First-principles data

With DFT (PBEsol), we obtain for Re substituting for Si (site 2 of 3) in orthorhombic BaSi2 [Pnma] (1 in 16) (remark: doubtful: the moment doesn't fit the electron count, so bands are partly filled on this k-mesh) a calculated energy gap between occupied and unoccupied states of 0.000 eV.

Calculations on the point defect Zn_Ga in SC16 gallium arsenide [#205] (1 out of 16) with hybrid DFT (HSE06) yield a calculated energy gap between occupied and unoccupied states of 0.000 eV.

With DFT (PBEsol), we obtain for the point defect Sb_Se in MgCdSSe [#26] (1 out of 8) a calculated energy gap between occupied and unoccupied states of 0.294 eV.

With r²SCAN+rVV10, we obtain for Bi substituting for Te in InGa3TeSe3 [P3m1] (1 in 4) (remark: doubtful: the moment doesn't fit the electron count, so bands are partly filled on this k-mesh) a calculated energy gap between occupied and unoccupied states of 0.000 eV.

Calculations on Al substituting for Se (site 2 of 2) in SeO2 [Pmc21] (1 in 8) with HSE06+D3(BJ) yield a calculated energy gap between occupied and unoccupied states of 3.322 eV, a total magnetic moment per cell of 1 μ_B and a max. atomic spin moment ms of 0.703 μ_B.

Calculations on the point defect P_S (site 1 of 3) in Ge2Sb4S3Te5 [#8] (1 out of 9) with r²SCAN+rVV10 yield a calculated energy gap between occupied and unoccupied states of 0.000 eV and a calculated widest band gap in the vicinity of the Fermi level of 0.210 eV.

Calculations on the point defect Se_As (site 1 of 2) in Cd2Sn2As3Sb [#5] (1 out of 12) with hybrid DFT (HSE06) yield a calculated energy gap between occupied and unoccupied states of 0.000 eV.

Calculations on the point defect P_Zn in stannite-type copper zinc germanium sulfide (1 out of 4) with DFT (r2SCAN) yield a calculated energy gap between occupied and unoccupied states of 0.000 eV.

Calculations on the point defect Sc_Cr in CrMnO4 [#63] (1 out of 6) with DFT (PBEsol) (remark: not the ground state; doubtful: the moment doesn't fit the electron count, so bands are partly filled on this k-mesh) yield a calculated energy gap between occupied and unoccupied states of 0.000 eV.

With DFT (PBEsol), we obtain for In3Al2As2Sb3 [Cm] a calculated energy gap between occupied and unoccupied states of 0.000 eV.

With DD-RSH-CAM, we obtain for the point defect Sr_K (site 2 of 2) in K2PbHgCl6 [#146] (1 out of 6) a calculated energy gap between occupied and unoccupied states of 2.017 eV, a total magnetic moment per cell of 1 μ_B and a max. atomic spin moment ms of 0.467 μ_B.

With BEEF-vdW, we obtain for a neutral Zn vacancy (site 4 of 4) in Mg3Zn4Se7 [R3m] (42-atom cell) a calculated energy gap between occupied and unoccupied states of 0.000 eV.